HSE06 hybrid DFT run on alpha-trisilicon tetranitride, vanadium replacing silicon, 6c position, (x, y, z) = (0.08, 0.51, 0) finished: photoluminescence linewidth at 300 K for recombination of a conduction-band electron with the defect in charge state 0 = 0.71 eV
r2SCAN with HSE06 band edges run on CdBe2Se3 (Fdd2, No. 43), iron replacing cadmium finished: photoluminescence linewidth at 300 K for recombination of a valence-band hole with the defect in charge state -1 = 0.27 eV
r2SCAN with HSE06 band edges run on YBi(PO4)2 (I-4m2), Pb on Bi's site finished: photoluminescence linewidth at 300 K for recombination of a conduction-band electron with the defect in charge state 0 = 0.71 eV
r2SCAN+rVV10 with HSE06 band edges run on InAsS3 (Pnma), interstitial S (remark: further charges may be stable) finished: photoluminescence linewidth at 300 K for recombination of a conduction-band electron with the defect in charge state +1 = 0.33 eV